| Crystal | Symmetry | System | Functional | Remark | Result |
|---|---|---|---|---|---|
| RhFe₄Cr | F4̄3m | (001) plane strained biaxially by +0.75% | GGA-PBEsol | doubtful | electronic density of states near the Fermi level (within about 0.2 eV) 0.836 states/eV per atom; spin polarization near EF 17.21 %; maximum local spin moment 2.242 μB; magnetocrystalline anisotropy energy (positive for an easy axis) -0.010 meV atom⁻¹; MCA energy density (+ easy axis, − easy plane) -0.138 MJ/m³; orbital part of the moment on the most strongly magnetic element 0.009 μB |
| GaInAs₂ | P3m1 | (101̄0) plane strained biaxially by +0.8% | r2SCAN meta-GGA | - | c lattice constant 20.77 angstrom; volumetric mass density 5.361 g/cm^3; avg. NN distance rNN 2.533 angstrom; shortest center-to-vertex distance in the In coordination polyhedron 2.595 angstrom; distance from In to its farthest first-shell neighbor 2.664 angstrom; ε⊥ (normal to the (101̄0) plane) -0.502 % |